Computed values

Within r²SCAN+rVV10, a free-standing (001) film of 6 cation layers cut from monoclinic (P21/c) ZrO2 (at -3% biaxial strain, bare) (remark: not checked against measurements) is found to have a bulk in-plane stress parallel to the 4.98 Å cell axis at the film's strain (negative if compressive) of -13.58 GPa, an in-plane stress perpendicular to the 4.98 Å cell edge in the bulk crystal at the same strain (tensile positive) of -10.69 GPa, an unsigned in-plane shear stress of the strain-matched bulk in the direction of the 4.98 Å cell edge of 0.01 GPa, a surface stress f along the 4.98 Å cell axis (f > 0 for tension) of 4.11 N/m, a surface stress f⊥ (perpendicular to the 4.98 Å cell edge, positive for tension) of 4.74 N/m and a shear surface stress abs(f12) (axis 1 along the 4.98 Å lattice vector) of 5.19 N/m.